Simulation summary

## BaGa2B2O7 (#155)
DFT (PBEsol) results
onset energy of strong light absorption (abs. coeff. 10/μm): 5.622 eV
spectral reflectance at 589 nm: 6.784 %
index of refraction at 589 nm: 1.704
extinction coefficient k at 589 nm: 0.000
index of refraction at 193 nm: 1.957
extinction coefficient k at 193 nm: 0.332

## (001)-oriented VAu3 surface (#129), d_slab = 13.3 Å
r2SCAN meta-GGA results
average nearest-neighbor distance: 2.728 Å
height difference between the highest and lowest nuclei in the film: 11.63 Å
shortest interatomic contact: 2.525 Å

## Pd3Cd4 (#71)
PET-OMat-S (machine-learned potential) results
heat of formation: -0.4 eV/atom

## (110)-oriented V3GaC surface (#63), d_slab = 8.5 Å
HSE06 hybrid DFT results
E_vac − EF: 3.5 eV

## Na2CdGeO4 (I-4), (100) surface, 12.8 Å film
DFT-LDA results
ionization potential: 6.2 eV

## BaMgAgGa (#160), neutral magnesium on the barium site, 32 atoms per supercell
DFT (PBEsol) results
mean radial displacement of the defect's first coordination shell (positive outward): -0.104 Å
maximum host-atom displacement: 0.584 Å

## ordered PbS0.125Se0.875 (#47), neutral sulfur on the selenium site (site 2 of 4), 32-atom cell, μi = μi(pure element)
HSE06 hybrid DFT results
remark: doubtful: it includes the strain energy of another functional's geometry
E_form: 0.1 eV

## K2MgGeSe4 (I-42m)
MACE-MPA-0 (machine-learned potential) results
volume: 28 A^3/atom

## La2Cu8AlIn (#71)
BEEF-vdW results
remark: doubtful: it includes the strain energy of another functional's geometry
energy relative to the composition-weighted average of LaCu4In and LaCu4Al in their Cmmm forms: 4.605 meV per atom

## Ti4WRu3 (P4/mmm), Ta substituting for Ti (8-fold site), 1 in 16
DFT (PBEsol) results
energy of substitution: 0.5 eV

## MgY2Pd3Al4 (#115), neutral yttrium on the magnesium site, 40-atom cell, μi = μi(pure element)
SOGGA11 results
remark: doubtful: it includes the strain energy of another functional's geometry
E_form: 0.4 eV

## ZrBi (P213), (001) surface, 8.6 Å film
DFT (PBEsol) results
specific surface energy: 1.1 J/m^2